Relaxed structures from a DFT study of interstitial O at the Ga core of the Frank partial of vacancy type in GaAs (F-43m)

They can include metastable forms and reference structures, such as a clean host or a free molecule. Learned potentials proposed many of the starting structures, and made any amorphous part.

The defect in the dipole's cell (As308Ga308O, charge +2), relaxed in r2SCAN:
617
Lattice="21.3215 -21.2769 -1.8854 20.0624 21.2769 1.9412 0 0 16.0337" pbc="T T T"
Ga 26.29 -11.041 0.025
As 26.292 -8.582 0.033
Ga 28.543 -7.612 0
As 33.076 -7.465 0.026
Ga 7.86 -6.637 0.043
Ga 35.278 -6.263 0.05
As 28.516 -5.196 0.014
Ga 23.986 -4.546 0.027
As 7.91 -4.169 0.031
Ga 30.581 -3.894 0.035
As 35.288 -3.734 0.046
Ga 10.272 -3.615 -0.032
Ga 3.352 -2.955 0.029
As 24.026 -2.11 0.009
As 3.5 -0.471 0.042
As 37.727 -0.354 0.047
As 19.114 -18.342 0.092
Ga 21.5 -17.581 0.093
As 21.588 -15.119 0.073
Ga 23.944 -14.34 0.058
Ga 16.961 -14.095 0.078
As 23.971 -11.877 0.05
As 17.003 -11.631 0.072
Ga 19.352 -10.951 0.066
Ga 12.432 -10.402 0.079
As 19.372 -8.502 0.064
As 12.44 -7.946 0.09
Ga 21.695 -7.762 0.051
Ga 14.812 -7.39 0.061
As 21.689 -5.317 0.051
As 14.838 -4.957 0.062
Ga 17.187 -4.33 0.068
Ga 37.647 -2.85 0.053
As 17.232 -1.909 0.089
Ga 19.547 -1.173 0.065
Ga 12.696 -0.596 0.091
Ga 14.959 2.117 0.215
Ga 29.783 -1.647 0.261
As 12.604 1.736 0.861
Ga 9.472 7.571 1.786
As 7.361 6.186 1.937
As 14.096 7.655 1.923
As 9.533 10.03 1.873
As 16.309 11.026 1.949
Ga 11.689 11.326 1.909
Ga 27.459 -14.29 2.033
As 27.473 -11.788 2.04
Ga 29.684 -10.625 2.012
As 29.759 -8.16 2.03
Ga 25.124 -7.809 2.039
Ga 31.904 -6.814 2.04
As 25.081 -5.366 2.043
Ga 27.35 -4.526 2.023
As 31.919 -4.309 2.039
As 4.503 -3.834 2.031
Ga 6.89 -3.164 2.033
Ga 34.07 -2.939 2.046
As 27.172 -2.097 2.03
O 28.907 -1.464 2.034
Ga 22.969 -1.247 2.047
As 7.172 -0.651 2.022
As 34.095 -0.295 2.04
Ga 4.814 0.319 2.02
Ga 31.946 1.064 2.031
As 22.991 1.179 2.044
Ga 25.306 1.934 2.031
As 4.971 2.819 2.009
As 32.189 3.532 2.022
Ga 7.376 3.609 2.016
Ga 34.574 4.053 2.024
As 25.313 4.348 2.02
As 18.541 4.523 2.043
Ga 27.662 4.918 2.018
Ga 20.831 5.304 2.024
As 34.666 6.535 2.014
As 27.727 7.356 2.003
As 20.848 7.742 1.991
Ga 30.108 7.865 2.007
Ga 23.163 8.481 1.994
Ga 16.341 8.585 1.961
As 30.122 10.324 1.999
As 23.187 10.924 1.98
Ga 25.526 11.606 1.987
Ga 18.614 11.868 1.962
As 25.559 14.053 1.976
As 18.638 14.323 1.954
Ga 20.976 15.106 1.964
As 21.045 17.564 1.957
As 22.685 -18.408 2.102
Ga 17.948 -17.492 2.095
As 25.121 -15.148 2.067
As 18.067 -15.013 2.082
Ga 20.427 -14.286 2.079
As 20.474 -11.824 2.07
As 13.545 -11.333 2.073
Ga 22.809 -11.064 2.057
Ga 15.902 -10.718 2.076
As 22.818 -8.611 2.055
As 15.916 -8.266 2.076
As 8.954 -7.563 2.054
Ga 18.267 -7.626 2.07
Ga 11.305 -6.959 2.065
As 18.284 -5.189 2.074
As 11.319 -4.476 2.07
Ga 20.6 -4.458 2.061
Ga 13.729 -4.113 2.068
As 20.667 -2.021 2.061
As 13.696 -1.717 2.074
Ga 16.072 -1.075 2.081
Ga 38.963 0.455 2.051
As 16.259 1.317 2.092
Ga 18.528 2.093 2.061
Ga 13.996 5.263 2.127
As 11.571 4.749 2.535
As 12.748 1.503 3.384
As 10.852 6.885 3.661
Ga 29.786 -1.643 3.804
Ga 12.901 8.278 3.904
As 12.893 10.71 3.924
As 15.15 14.249 3.943
As 17.506 17.599 3.948
As 19.977 20.876 3.948
Ga 26.277 -11.04 4.045
As 26.284 -8.579 4.047
As 12.442 -7.935 4.046
Ga 28.519 -7.575 4.029
As 33.081 -7.477 4.049
As 28.504 -5.17 4.042
Ga 30.58 -3.887 4.038
Ga 3.352 -2.958 4.027
As 3.505 -0.475 3.999
Ga 1.168 0.396 3.996
Ga 35.382 0.518 4.038
As 26.413 1.137 4.046
Ga 15.043 2.114 4.026
As 8.556 2.615 4.044
As 35.629 3.053 4.034
Ga 3.752 3.651 3.995
As 28.746 4.104 4.043
As 21.92 4.452 4.036
Ga 31.137 4.485 4.047
Ga 24.231 5.187 4.037
Ga 17.437 5.349 4.046
As 31.212 6.944 4.021
Ga 33.582 7.482 4.022
As 24.275 7.619 3.997
As 17.442 7.781 3.986
Ga 26.617 8.275 3.985
Ga 19.738 8.588 3.996
As 26.641 10.71 3.985
As 19.749 11.035 3.974
Ga 29.016 11.254 3.999
Ga 15.132 11.772 3.951
Ga 22.075 11.799 3.981
As 22.119 14.254 3.971
Ga 24.47 14.971 3.982
Ga 17.468 15.131 3.955
Ga 19.874 18.4 3.956
As 19.116 -18.344 4.103
Ga 21.502 -17.585 4.107
As 21.586 -15.122 4.086
Ga 23.941 -14.345 4.075
Ga 16.955 -14.105 4.084
As 23.963 -11.88 4.064
As 17.001 -11.64 4.077
Ga 19.35 -10.955 4.074
Ga 12.438 -10.39 4.061
As 19.372 -8.505 4.073
Ga 21.696 -7.764 4.063
Ga 14.811 -7.371 4.086
Ga 7.853 -6.632 4.058
Ga 35.279 -6.264 4.057
As 21.692 -5.32 4.066
As 14.83 -4.933 4.095
Ga 23.989 -4.549 4.064
Ga 17.183 -4.326 4.079
As 7.895 -4.161 4.062
As 35.288 -3.735 4.052
Ga 37.646 -2.849 4.063
As 24.026 -2.113 4.082
As 17.233 -1.906 4.067
Ga 19.547 -1.167 4.058
Ga 12.7 -0.782 4.133
As 37.725 -0.353 4.055
Ga 8.244 0.114 4.146
As 30.633 0.574 4.051
As 19.564 1.263 4.092
Ga 21.866 2.017 4.052
As 15.174 4.508 4.088
Ga 10.262 -3.639 4.176
Ga 26.277 -1.24 4.164
Ga 11.027 3.094 4.249
As 10.347 -1.222 4.812
Ga 28.636 1.805 4.803
Ga 9.557 7.326 5.784
As 9.599 9.876 5.832
As 7.349 6.148 5.9
As 13.997 7.526 5.94
Ga 11.689 11.304 5.928
Ga 27.495 -14.312 6.047
As 27.489 -11.804 6.037
Ga 29.714 -10.668 5.955
As 29.773 -8.188 6.006
Ga 31.895 -6.787 6.042
Ga 27.4 -4.361 6.048
As 31.896 -4.274 6.049
As 4.467 -3.849 6.04
As 27.775 -1.948 6.028
Ga 4.666 0.34 6.029
Ga 25.242 1.911 6.039
As 4.955 2.821 5.999
As 32.176 3.434 6.043
Ga 7.375 3.6 6.015
Ga 34.548 4.031 6.039
As 25.347 4.342 6.028
Ga 27.682 5.056 6.02
Ga 20.815 5.294 6.041
As 34.658 6.518 6.028
As 27.714 7.457 6.01
As 20.86 7.735 5.997
Ga 30.112 7.888 6.017
Ga 16.252 8.518 5.979
Ga 23.173 8.48 6
As 30.129 10.342 6.008
As 23.189 10.921 5.987
As 16.284 10.98 5.961
Ga 25.532 11.587 5.994
Ga 18.592 11.845 5.973
As 25.559 14.039 5.988
As 18.627 14.307 5.963
Ga 20.969 15.097 5.97
As 21.043 17.559 5.961
As 22.698 -18.407 6.115
Ga 17.947 -17.491 6.104
As 25.14 -15.149 6.076
As 18.066 -15.01 6.091
Ga 20.426 -14.28 6.087
As 20.478 -11.815 6.079
As 13.534 -11.314 6.079
Ga 22.814 -11.046 6.068
Ga 15.901 -10.732 6.081
As 22.838 -8.588 6.066
As 15.916 -8.286 6.079
Ga 25.147 -7.763 6.051
As 8.968 -7.568 6.061
Ga 18.265 -7.632 6.078
Ga 11.354 -7.089 6.077
As 25.147 -5.312 6.056
As 18.278 -5.197 6.081
As 11.404 -4.661 6.084
Ga 20.593 -4.464 6.072
Ga 13.739 -4.007 6.101
Ga 6.831 -3.163 6.063
Ga 34.08 -2.95 6.056
As 20.622 -2.028 6.081
As 13.849 -1.563 6.139
Ga 22.923 -1.259 6.083
Ga 16.198 -1.033 6.088
As 6.923 -0.634 6.082
As 34.156 -0.333 6.055
Ga 38.972 0.452 6.061
Ga 31.986 0.898 6.064
As 22.953 1.169 6.052
As 16.057 1.371 6.133
Ga 18.391 2.109 6.08
As 18.512 4.535 6.07
Ga 13.902 5.078 6.075
As 12.105 3.443 6.384
As 10.376 -1.187 7.341
Ga 28.628 1.819 7.277
As 10.705 6.869 7.843
Ga 12.833 8.201 7.937
As 12.878 10.661 7.939
Ga 26.288 -11.04 8.045
Ga 28.535 -7.613 8.023
As 28.506 -5.205 8.034
As 7.909 -4.168 8.047
Ga 30.555 -3.882 8.046
Ga 10.271 -3.615 7.984
Ga 3.353 -2.955 8.046
Ga 26.379 -1.254 8.006
Ga 8.33 0.211 7.963
Ga 1.167 0.398 8.035
As 30.556 0.501 8.037
As 26.412 1.136 8.031
As 8.586 2.825 8.044
As 35.63 3.046 8.041
Ga 3.773 3.651 8.004
As 28.744 4.121 8.009
As 21.927 4.452 8.041
Ga 31.136 4.485 8.024
Ga 24.235 5.19 8.016
As 31.211 6.946 8.02
Ga 33.578 7.495 8.026
As 24.272 7.621 8.011
As 17.451 7.781 7.98
Ga 26.615 8.273 8.03
Ga 19.744 8.586 7.989
As 26.637 10.707 8.01
As 19.75 11.032 7.979
Ga 29.01 11.253 8.01
Ga 15.113 11.757 7.956
Ga 22.073 11.794 7.987
As 15.144 14.243 7.952
As 22.11 14.247 7.978
Ga 24.457 14.96 7.985
Ga 17.465 15.128 7.963
As 17.508 17.599 7.956
Ga 19.881 18.402 7.964
As 20.003 20.879 7.957
As 19.116 -18.343 8.108
Ga 21.501 -17.581 8.11
As 21.588 -15.118 8.09
Ga 23.944 -14.339 8.076
Ga 16.954 -14.103 8.095
As 23.97 -11.876 8.068
As 17.002 -11.636 8.089
Ga 19.352 -10.952 8.083
Ga 12.432 -10.402 8.095
As 26.289 -8.582 8.05
As 19.377 -8.501 8.082
As 12.44 -7.946 8.107
Ga 21.702 -7.756 8.071
As 33.072 -7.456 8.053
Ga 14.812 -7.39 8.078
Ga 7.86 -6.636 8.059
Ga 35.277 -6.262 8.068
As 21.704 -5.311 8.072
As 14.837 -4.957 8.08
Ga 24.006 -4.539 8.059
Ga 17.186 -4.329 8.087
As 35.285 -3.735 8.069
Ga 37.645 -2.851 8.072
As 24.096 -2.106 8.057
As 17.225 -1.909 8.111
Ga 29.551 -1.693 8.051
Ga 19.538 -1.171 8.096
Ga 12.693 -0.595 8.106
As 3.501 -0.471 8.058
As 37.727 -0.355 8.068
Ga 35.382 0.513 8.066
As 19.571 1.26 8.054
Ga 21.873 2.017 8.055
As 15.115 4.522 8.118
Ga 17.392 5.351 8.078
Ga 14.959 2.118 8.232
Ga 10.723 4.363 8.158
As 12.605 1.736 8.878
Ga 9.472 7.573 9.804
As 14.098 7.654 9.941
As 9.533 10.032 9.891
Ga 11.687 11.332 9.93
Ga 27.46 -14.289 10.05
Ga 29.685 -10.62 10.03
As 29.759 -8.156 10.048
Ga 27.414 -4.377 10.041
As 4.504 -3.834 10.048
Ga 6.89 -3.164 10.05
As 27.73 -1.947 10.047
As 7.173 -0.651 10.039
Ga 4.814 0.318 10.037
Ga 31.89 0.992 10.047
Ga 25.314 1.938 10.047
As 4.972 2.819 10.026
As 32.168 3.479 10.038
Ga 7.376 3.609 10.033
Ga 34.555 4.031 10.041
As 25.311 4.352 10.037
Ga 27.659 4.922 10.034
Ga 20.83 5.306 10.041
As 7.362 6.186 9.955
As 34.657 6.52 10.03
As 27.727 7.36 10.019
As 20.847 7.744 10.008
Ga 30.108 7.87 10.024
Ga 23.163 8.483 10.01
Ga 16.342 8.585 9.978
As 30.121 10.328 10.016
As 23.187 10.925 9.996
As 16.31 11.026 9.966
Ga 25.526 11.606 10.003
Ga 18.615 11.867 9.979
As 25.559 14.053 9.993
As 18.639 14.322 9.971
Ga 20.977 15.105 9.981
As 21.046 17.564 9.974
As 22.686 -18.407 10.119
Ga 17.95 -17.491 10.11
As 25.122 -15.148 10.084
As 18.069 -15.011 10.098
Ga 20.431 -14.279 10.095
As 20.482 -11.815 10.086
As 27.475 -11.786 10.057
As 13.545 -11.334 10.088
Ga 22.819 -11.046 10.073
Ga 15.904 -10.718 10.092
As 22.841 -8.588 10.072
As 15.918 -8.266 10.093
Ga 25.151 -7.763 10.056
As 8.953 -7.561 10.071
Ga 18.271 -7.625 10.086
Ga 11.305 -6.96 10.081
Ga 31.893 -6.782 10.058
As 25.152 -5.312 10.059
As 18.288 -5.187 10.09
As 11.317 -4.476 10.087
Ga 20.607 -4.454 10.077
As 31.886 -4.268 10.056
Ga 13.727 -4.113 10.085
Ga 34.059 -2.932 10.064
As 20.681 -2.016 10.078
As 13.687 -1.717 10.091
Ga 22.992 -1.247 10.062
Ga 16.061 -1.074 10.098
As 34.081 -0.303 10.058
Ga 38.966 0.454 10.068
As 22.997 1.181 10.061
As 16.258 1.317 10.108
Ga 18.527 2.096 10.078
As 18.54 4.525 10.06
Ga 13.996 5.262 10.144
As 11.571 4.75 10.552
As 12.748 1.502 11.401
As 10.852 6.885 11.678
Ga 12.901 8.278 11.921
As 12.895 10.71 11.941
Ga 28.511 -7.58 12.042
Ga 3.353 -2.958 12.044
As 3.507 -0.475 12.016
Ga 1.17 0.396 12.012
Ga 15.043 2.114 12.043
As 35.631 3.05 12.048
Ga 3.753 3.651 12.012
Ga 31.137 4.484 12.049
As 31.212 6.945 12.031
Ga 33.583 7.48 12.036
As 24.274 7.623 12.014
As 17.442 7.781 12.003
Ga 26.617 8.276 12.003
Ga 19.738 8.589 12.013
As 26.64 10.711 12.002
As 19.75 11.035 11.991
Ga 29.015 11.256 12.016
Ga 15.133 11.772 11.967
Ga 22.076 11.799 11.998
As 15.151 14.249 11.96
As 22.119 14.254 11.988
Ga 24.471 14.971 11.999
Ga 17.469 15.129 11.972
As 17.507 17.597 11.965
Ga 19.875 18.399 11.973
As 19.98 20.876 11.965
As 19.117 -18.343 12.118
Ga 21.502 -17.585 12.123
As 21.586 -15.121 12.102
Ga 23.941 -14.344 12.091
Ga 16.957 -14.103 12.1
As 23.963 -11.878 12.081
As 17.004 -11.638 12.094
Ga 19.354 -10.951 12.091
Ga 26.275 -11.04 12.06
Ga 12.439 -10.391 12.077
As 26.28 -8.58 12.064
As 19.379 -8.501 12.089
As 12.442 -7.935 12.063
Ga 21.705 -7.757 12.077
As 33.078 -7.471 12.057
Ga 14.811 -7.371 12.102
Ga 7.853 -6.632 12.076
Ga 35.278 -6.265 12.072
As 21.708 -5.312 12.078
As 28.492 -5.182 12.058
As 14.828 -4.933 12.11
Ga 24.01 -4.54 12.063
Ga 17.182 -4.327 12.093
As 7.895 -4.161 12.08
Ga 30.553 -3.88 12.061
As 35.285 -3.736 12.064
Ga 37.644 -2.85 12.078
As 24.097 -2.108 12.065
As 17.226 -1.905 12.078
Ga 29.549 -1.69 12.051
Ga 26.381 -1.258 12.093
Ga 19.539 -1.166 12.061
As 37.725 -0.354 12.068
As 30.561 0.501 12.06
Ga 35.381 0.515 12.05
As 26.413 1.133 12.063
As 19.565 1.265 12.107
Ga 21.869 2.019 12.065
As 8.556 2.615 12.061
As 28.746 4.115 12.06
As 15.174 4.507 12.105
As 21.919 4.454 12.051
Ga 24.23 5.191 12.053
Ga 17.437 5.349 12.063
Ga 10.262 -3.64 12.193
Ga 12.697 -0.782 12.151
Ga 8.243 0.114 12.163
Ga 11.027 3.093 12.265
As 10.346 -1.222 12.831
Ga 28.631 1.817 12.811
Ga 9.557 7.326 13.801
As 9.599 9.876 13.846
As 7.349 6.147 13.916
Ga 11.687 11.309 13.94
Ga 29.715 -10.67 13.97
As 29.774 -8.191 14.016
Ga 22.925 -1.26 14.042
Ga 4.666 0.34 14.047
Ga 31.987 0.898 14.037
As 4.955 2.821 14.015
As 32.177 3.435 14.036
Ga 7.376 3.6 14.032
Ga 34.55 4.032 14.049
As 25.347 4.344 14.041
Ga 27.684 5.055 14.042
As 34.659 6.519 14.043
As 13.998 7.524 13.955
As 27.714 7.457 14.027
As 20.86 7.735 14.014
Ga 30.113 7.887 14.03
Ga 16.253 8.517 13.996
Ga 23.173 8.481 14.018
As 30.128 10.342 14.023
As 23.189 10.922 14.005
As 16.285 10.98 13.978
Ga 25.532 11.587 14.012
Ga 18.593 11.845 13.99
As 25.559 14.039 14.006
As 18.628 14.306 13.98
Ga 20.969 15.097 13.988
As 21.044 17.559 13.978
As 22.697 -18.407 14.131
Ga 17.948 -17.489 14.118
As 25.14 -15.149 14.092
As 18.067 -15.008 14.108
Ga 20.428 -14.279 14.103
Ga 27.495 -14.312 14.063
As 20.479 -11.814 14.096
As 27.489 -11.805 14.051
As 13.535 -11.313 14.095
Ga 22.815 -11.045 14.084
Ga 15.902 -10.731 14.097
As 22.838 -8.587 14.083
As 15.916 -8.285 14.095
Ga 25.147 -7.762 14.068
As 8.968 -7.57 14.078
Ga 18.265 -7.632 14.092
Ga 11.355 -7.09 14.095
Ga 31.895 -6.789 14.052
As 25.147 -5.311 14.07
As 18.278 -5.196 14.094
As 11.404 -4.662 14.101
Ga 20.594 -4.463 14.078
Ga 27.4 -4.36 14.057
As 31.896 -4.276 14.059
Ga 13.739 -4.008 14.118
As 4.467 -3.849 14.057
Ga 6.831 -3.164 14.08
Ga 34.08 -2.95 14.068
As 20.623 -2.028 14.071
As 27.775 -1.945 14.077
Ga 16.198 -1.034 14.103
As 6.923 -0.635 14.1
As 34.157 -0.332 14.061
Ga 38.972 0.452 14.075
As 22.954 1.169 14.065
As 16.057 1.371 14.149
Ga 25.242 1.913 14.052
Ga 18.391 2.108 14.095
As 18.513 4.535 14.087
Ga 13.903 5.076 14.091
Ga 20.815 5.294 14.058
As 13.849 -1.564 14.156
As 12.104 3.442 14.4
Ga 28.638 1.808 15.286
As 10.377 -1.187 15.36
Ga 26.277 -1.232 15.937
As 10.705 6.866 15.859
As 12.878 10.66 15.949
Ga 8.331 0.21 15.98
As 30.63 0.571 16.047
As 26.414 1.145 16.047
Ga 3.772 3.651 16.021
As 28.746 4.112 16.027
Ga 31.139 4.486 16.027
Ga 24.237 5.187 16.032
As 31.212 6.947 16.032
Ga 33.58 7.496 16.041
As 24.273 7.619 16.028
As 17.451 7.78 15.998
Ga 12.833 8.199 15.951
Ga 26.615 8.272 16.048
Ga 19.745 8.585 16.007
As 26.638 10.706 16.028
As 19.75 11.032 15.996
Ga 29.011 11.251 16.027
Ga 15.112 11.757 15.972
Ga 22.073 11.794 16.005
As 15.144 14.243 15.967
As 22.11 14.247 15.996
Ga 24.457 14.96 16.003
Ga 17.465 15.128 15.979
As 17.508 17.599 15.971
Ga 19.881 18.402 15.98
As 20.003 20.88 15.972
Ga 1.166 0.398 16.051
Ga 35.384 0.517 16.078
As 19.57 1.258 16.069
Ga 21.871 2.014 16.069
As 8.585 2.824 16.061
As 35.631 3.052 16.055
As 21.928 4.449 16.057
As 15.116 4.522 16.136
Ga 17.392 5.35 16.096
Ga 10.724 4.36 16.176
